CuU3O10 (P-1) | r2SCAN meta-GGA | atomic volume: 14.7 Å³ per atom
NdZnSbO (P4/nmm) | HSE06 hybrid DFT | 600 K conductivity-to-relaxation-time ratio (undoped): 0.0040 ×10¹⁸ per Ω m s | 900 K conductivity-to-relaxation-time ratio (undoped): 0.099 ×10¹⁸ per Ω m s